DFT results

amorphous Zr57Ti43 oxide was studied in r2SCAN with HSE06's shift (remark: a learned potential made the glass), where its computed optical gap E$_{opt}$ from Tauc extrapolation equals 4.20 eV and its real part of the refractive index at 633 nm equals 2.325.
non-crystalline ZnSiWGaO$_x$ (Zn:Si:W:Ga = 39:28:20:13) was studied in r²SCAN (remark: a learned potential made the glass), where its static dielectric constant ε$_0$ equals 7.43.